DFT results

We ran PBEsol on trigonal ScIn2N3 [P-3m1] ((0001) biaxial strain, ε = -0.5%) and found that its cell volume per atom is 12 A^3/atom.
When orthorhombic magnesium orthovanadate [Cmce] (uniaxial strain ε = +2.4% along [001]) is calculated with PBEsol, the cell volume per atom is 11 A^3/atom.
When PbGe3O8 [R-3] is calculated with HISS+SOC, the cell volume per atom is 9 A^3/atom.
We ran OFR2 on tetragonal InZr2Ti [P4/mmm] and found that its cell volume per atom is 21 A^3/atom.
When tetragonal MgYScCo2 [I-4m2] is calculated with HSE06, the cell volume per atom is 18 A^3/atom.
When tetragonal TiHfCN [P4mm] is calculated with r2SCAN, the cell volume per atom is 11 A^3/atom.
When cubic barium aluminum tantalate [Fm-3m] (15 GPa) is calculated with LDA, the cell volume per atom is 11 A^3/atom.
When cubic YCuPdIn [F-43m] is calculated with PBEsol, the cell volume per atom is 18 A^3/atom.